{"compound": "Pb2SeTe", "space_group": "Pm", "system": "Sb(Te) (site 2 of 3), substituted fraction x = 1/6", "method": "DFT (r2SCAN)", "a [Å]": 6.425, "b-axis length [Å]": 6.321, "c-axis length [Å]": 10.04, "avg. dopant–NN distance (6 neighbors) [Å]": 3.158, "atomic volume change ΔΩ/Ω_0 [%]": -1.648}
{"compound": "InGa3AlP5", "space_group": "Imm2", "method": "DFT-PBEsol", "a [Å]": 3.909, "b-axis length [Å]": 3.909, "c-axis length [Å]": 27.71, "density ρ [g cm⁻³]": 3.967, "mean nearest-neighbor separation [Å]": 2.381, "minimum interatomic distance [Å]": 2.361}